Calculated properties

Crystal  Space group  Method  Formation energy from the elements [eV per atom]
cubic Cs2KCoC6N6  Fm-3m, no. 225  DFT-HSE06  -0.19